Task: estimate the r²SCAN molecular dynamics result for the recoil ejection of TiCl from the surface of initially bare TiN(100), with N replaced by 3 Cl at 2.8 per nm² (kick along the outward normal to the group TiCl as a whole with ligands that it shared with its neighbours, which has 1 Ti-N, 3 Ti-Cl and 1 Cl-Ti bonds to the surface and whose Ti lies 0.48 Å below the highest atom, 0.71 nm² cell at 0 K, one trajectory after a recoil of 10.74 eV).
Answer: Δz of TiCl at 10.28 fs 0.500 Å, Δz of TiCl at 21.52 fs 1.01 Å, Δz of TiCl at 32.94 fs 1.51 Å, Δz of TiCl at 46.29 fs 2.05 Å, Δz of TiCl at 59.53 fs 2.55 Å and Δz of TiCl at 74.53 fs 3.05 Å